- the gas-phase dissociative ionization e⁻ + CH3CF2 → CH3CF⁺ + F + 2 e⁻, parent molecule: 1,1-difluoroethyl radical: PBE0-D3(BJ)//ωB97X-D3(BJ) (remark: not checked against measurements) thermochemical onset at 0 K 13.56 eV
- gas-phase ion-pair formation e⁻ + BMe2(O2CH) → BMe(O2CH)⁺ + CH3⁻ + e⁻: r²SCAN-D4//ωB97X-D3(BJ) (remark: not checked against measurements) thermochemical onset at 0 K 10.56 eV
- gas-phase dissociative electron attachment e⁻ + MoCpBr2 → MoBr2⁻ + Cp: PBE0-D3(BJ)//ωB97X-D3(BJ) (remark: not checked against measurements) thermochemical onset at 0 K 1.21 eV
- the gas-phase ion-pair formation e⁻ + C5F10O → i-C3F7⁻ + CF3CO⁺ + e⁻, parent molecule: perfluoro(3-methyl-2-butanone): PBE0-D3(BJ)//ωB97X-D3(BJ) (remark: not checked against measurements) thermochemical onset at 0 K 9.46 eV
- gas-phase dissociative electron attachment e⁻ + MoCl5(NMe3) → MoCl4(NMe3)⁻ + Cl: r²SCAN-D4//ωB97X-D3(BJ) (remark: not checked against measurements) thermochemical onset at 0 K -0.43 eV
- gas-phase ion-pair formation e⁻ + SnH2(OMe) → SnH2⁻ + OCH3⁺ (rearranged) + e⁻: r²SCAN-D4//ωB97X-D3(BJ) (remark: not checked against measurements) thermochemical onset at 0 K 8.29 eV
- gas-phase electron–SiH2(PH3) collision process yielding the SiH(PH3)⁺ fragment ion, a neutral H atom and 2 free electrons: CCSD(T)//ωB97X-D3(BJ) (remark: not checked against measurements) thermochemical onset at 0 K 10.07 eV
- gas-phase electron–BHBr collision process yielding the BBr⁺ fragment ion, a neutral H atom and 2 free electrons: B2GP-PLYP-D3(BJ)//ωB97X-D3(BJ) (remark: not checked against measurements) thermochemical onset at 0 K 12.32 eV
- the gas-phase ion-pair formation e⁻ + SnBrI → SnI⁺ + Br⁻ + e⁻: PBE0-D3(BJ)//ωB97X-D3(BJ) (remark: not checked against measurements) thermochemical onset at 0 K 7.06 eV
- the gas-phase dissociative electron attachment e⁻ + CrO2Cl(NH2) → CrO2Cl + NH2⁻: r²SCAN-D4//ωB97X-D3(BJ) (remark: not checked against measurements; the double hybrid and the other functionals disagree) thermochemical onset at 0 K 2.63 eV
- the gas-phase dissociative ionization e⁻ + TaO2Cl → TaO2⁺ + Cl + 2 e⁻: ωB97M-V//ωB97X-D3(BJ) (remark: not checked against measurements) thermochemical onset at 0 K 13.25 eV
- gas-phase DEA reaction TiHF + e⁻ → TiF + H⁻: r²SCAN-D4//ωB97X-D3(BJ) (remark: not checked against measurements) thermochemical onset at 0 K 2.06 eV
- the gas-phase dissociative ionization e⁻ + BClI → BCl + I⁺ + 2 e⁻: r²SCAN-D4//ωB97X-D3(BJ) (remark: not checked against measurements) thermochemical onset at 0 K 12.71 eV
- the gas-phase dissociative ionization e⁻ + ZrF4(CO) → ZrF4⁺ + CO + 2 e⁻: ωB97M-V//ωB97X-D3(BJ) (remark: not checked against measurements) thermochemical onset at 0 K 14.08 eV
- gas-phase ion-pair formation e⁻ + Mo(NtBu)(NMe2)2 → Mo(NtBu)(NMe2)⁺ + NMe2⁻ + e⁻: PBE0-D3(BJ)//ωB97X-D3(BJ) (remark: not checked against measurements; a ground state's spin is unsure) thermochemical onset at 0 K 8.68 eV
- dissociative electron attachment to gas-phase MoCl3I yielding MoCl2I⁻ + Cl: B2GP-PLYP-D3(BJ)//ωB97X-D3(BJ) (remark: not checked against measurements) thermochemical onset at 0 K 1.03 eV